Computed values

According to GGA-PBE, tetragonal B2 Nb3(100) [P4/mbm, No. 127] (12.3 Å film) (remark: doubtful: it includes the strain energy of another functional's geometry) has a surface energy of 3.28 J m⁻².
At the LDA level, tetragonal Br4 Cd3 F2(100) [I4/mmm, No. 139] (11.9 Å film) shows a surface energy of 0.26 J m⁻².
At the GGA-PBEsol level, orthorhombic B4 Os1 Ru1(110) [Pmm2, No. 25] (7.3 Å film) shows a surface energy of 2.39 J m⁻².
At the LAK level, monoclinic ordered Sn₀.₅Ge₀.₅Se₀.₂₅Te₀.₇₅(010) [Cm, No. 8] (10.8 Å film) (remark: doubtful: it includes the strain energy of another functional's geometry) shows a surface energy of 0.22 J m⁻².
At the r²SCAN level, cubic Bi1 In1 Ir1(110) [F4̄3m, No. 216] (9.1 Å film) (remark: doubtful: it includes the strain energy of another functional's geometry) shows a surface energy of 0.79 J m⁻².
At the PET-MAD-S 1.6 (machine-learned potential) level, rhombohedral Cl2 Cs1 I1(112̄0) [R3̄m, No. 166] (9.0 Å film) shows a surface energy of 0.09 J m⁻².
At the revPBE level, the (110) surface of zinc-blende GaBi [F-43m] (11.2 Å film) (remark: doubtful: it includes the strain energy of another functional's geometry) shows a surface energy of 0.25 J m⁻².
At the MACE-MPA-0 (machine-learned potential) level, monoclinic N2 Sc1 Y1(010) [C2/m, No. 12] (6.7 Å film) shows a surface energy of 1.95 J m⁻².